DFT results

With HSE06, we obtain for Be1 Cu1 Ga1 Se3 (#9) (under biaxial strain of +1% in the (001) plane) a first-shell Be bond distance (max.) of 2.302 Å and an out-of-plane strain normal to (001) of -0.543 %. With HSE06, we obtain for As2 Be1 (#15) (at p = 12 GPa) a first-shell Be bond distance (max.) of 2.161 Å and a dilatation ΔV/V of -11.26 %. With HSE06, we obtain for Hg2Be3Se3Te2 (Cm) (-1% uniaxial strain along [010]) a first-shell Be bond distance (max.) of 2.494 Å and an avg. transverse strain εT of 0.250 %.